Simulation summary

| formula | symmetry | system | theory | remark | result |
|---|---|---|---|---|---|
| MgYAu$_4$Al$_2$ | R$\bar{3}$m | neutral missing Al atom (v$_{Al}$), vs. pure elements, 32 atoms/cell | PBEsol | - | formation energy 1.5 eV |
| Ti$_4$Pt$_5$Zn | P4/mmm | - | PBEsol | - | K$_0$ 215 GPa |
| Sc$_4$Hf$_3$TaN$_8$ | R$\bar{3}$m | P on the N site (P$_{N}$) (next to 3 Hf and 3 Sc), 1 in every 16 substituted | MACE-MPA-0 (machine-learned potential) | - | substitution energy 3.1 eV |
| Ba$_2$Pt$_2$Al | R$\bar{3}$m | - | SCAN+rVV10 | doubtful: it includes the strain energy of another functional's geometry | formation energy per atom -0.9 eV atom⁻¹ |